Q: What does ωB97M-V//r²SCAN+rVV10 give for dicarbonyl(cyclopentadienyl)(ethyl)ruthenium adsorbed on OH-terminated amorphous TiO2 (4.1 OH nm⁻²) (1.46 nm² supercell) (remark: not checked against measurements; one patch of a glass that a learned potential made)?
A: The adsorption energy for molecular (undissociated) adsorption, negative if favorable is -1.04 eV.

Task: estimate the DFT-LDA result for Sr-site-substituted SrTiO3 in the perovskite structure (4 Ca per 8 f.u.) ((001) layer, ε_biaxial = +1%, one quasi-random configuration, SG Pm, pseudocubic setting with a ≤ b) (remark: not checked against measurements; for one orientation of the dopants).
Answer: lattice parameter along the a axis 3.861 angstrom, unit-cell dimension b 3.861 angstrom, length of lattice vector c 3.780 angstrom and V/Z 56.35 Å^3